DFT results

Experiment gives undoped CdTe (sphalerite, F-43m) a band gap of 1.5 eV (at Γ). Within PBE0, Mn replacing Cd in cinnabar cadmium(II) telluride in P3121 (8.33% Mn) is found to have a calculated largest energy gap near the Fermi level of 1.624 eV, a calculated HOMO-LUMO gap of 1.624 eV, a total magnetization of the cell of 5 μB and a maximum local spin moment of 4.462 μB.